- CaH₁₂O₆I₂ (space group P321, #150), at the lattice parameters of CaH₁₂O₆Br₂: DFT-LDA mean electron mass 0.38 m_e
- Hg2Zn3S4Se (space group Imm2), +4.5% shear strain between [100] and [010]: GGA-PBEsol mean electron mass 0.07 m_e
- InCu7O4 (space group P2/m), -1.5% biaxial strain in the (100) plane: PBE+U mean electron mass 0.84 m_e
- ordered Mg₀.₅Zn₀.₅O (space group Cm, #8), uniaxial [010] strain of +2.4%, laterally clamped: r2SCAN meta-GGA mean electron mass 0.29 m_e
- α-Si₃N₄ (space group P31c, #159), uniaxial [0001] strain of -1.2%: GFN1-xTB (tight binding) mean electron mass 0.85 m_e; vs measured: Si3N4 (amorphous): electron mass = 0.5 m_e (film, approximate value)
- Mg2Cd2Se3Te (space group Pmm2): GGA-PBE mean electron mass 0.13 m_e
- Cu₂PbO₂ (space group C2/c, #15), under +3.38% shear between [001] and [010]: mBJ mean electron mass 0.46 m_e
- TiSi₂O₆ (space group C2, #5), at the lattice parameters of Si₂GeO₆: WC (remark: doubtful) mean electron mass 4.46 m_e
- WMo3S8 (space group Pmm2): DFT-LDA (remark: doubtful) mean electron mass 0.77 m_e
- zinc blende CdS (space group F4̄3m, #216), ε_biax = +3% in the (111) plane, all other strains zero: GGA-PBE mean electron mass 0.11 m_e; vs measured: unstrained CdS (wurtzite, P63mc): electron mass = 0.204 m_e (300 K)
- BaPt₂Te₃ (space group P4₁2₁2, #92): GGA-PBE mean electron mass 0.89 m_e
- In₂Te₅ (space group I4/m, #87): GGA-PBE (remark: doubtful) mean electron mass 0.33 m_e